First-principles data

1. C_i near the SiO2/4H-SiC(1-100) interface, 2.4 Å into the 4H-SiC from interface 1, bonded to 1 C + 2 Si at charge +2, bonded to 1 C + 3 Si at charge -2: DFT-HSE06 (remark: one site in one model; its depth differs with its charge; this method missed its lab check; includes rebonding) optical transition level for charge -2 → -1 above E_V of 4H-SiC 2.34 eV, E_rel (q: -2 → -1, after the vertical transition) 0.55 eV, ΔQ between the relaxed geometries of charge states -1 and -2 5.8 amu^½ Å
2. cobalt monosilicide (P2_13), B interstitial (B_i), most stable site, B next to 3 Si and 4 Co, B taken from B2H6 with release of H2: PBEsol on rescaled r2SCAN geometries (remark: not checked against measurements) heat of solution without zero-point correction 2.85 eV, E_sol incl. r2SCAN ZPE 2.54 eV
3. the gas-phase protolysis PtF6 + HBr → PtBrF5 + HF: transition-state theory with Eckart tunneling on PW6B95-D3(BJ)//ωB97X-D3(BJ) (remark: the same calculation in ωB97M-V missed its lab check on rates; in ωB97M-V at 300 °C it's limited by collisions, so only an upper bound; overstated, as the saddle lies below the reactants; strong spin-orbit coupling is left out) log₁₀ of the rate coefficient in cm³ molecule⁻¹ s⁻¹ at 100 °C in the high-pressure limit -9.6, log₁₀ of the rate coefficient in cm³ molecule⁻¹ s⁻¹ at 200 °C in the high-pressure limit -9.5, log₁₀ of the rate coefficient in cm³ molecule⁻¹ s⁻¹ at 300 °C in the high-pressure limit -9.5, log₁₀ of the rate coefficient in cm³ molecule⁻¹ s⁻¹ at 400 °C in the high-pressure limit -9.4
4. sodium interstitial in amorphous NbN, relaxed from the largest voids, mean over sites: DFT-r2SCAN (remark: not checked against measurements; a learned potential made the glass; an estimate, as the glass settled further at some sites; the glass settled further at some sites) incorporation energy with respect to bulk Na 0.99 eV